Computed values

- CaThPd<sub>6</sub> (#225): r²SCAN energy of formation -0.81 eV per atom